Simulation summary

According to strained cells' levels (r2SCAN, without spin-orbit coupling), Cu2MgGeTe4 (I-42m) (temperature: 900, bands: hse06, carriers: holes, doping: 19) has a holes' deformation potential of 1.4 eV.

According to r2SCAN+rVV10, Al35Si2Sb35 (P31m) has a formation energy of -0.2 eV/atom.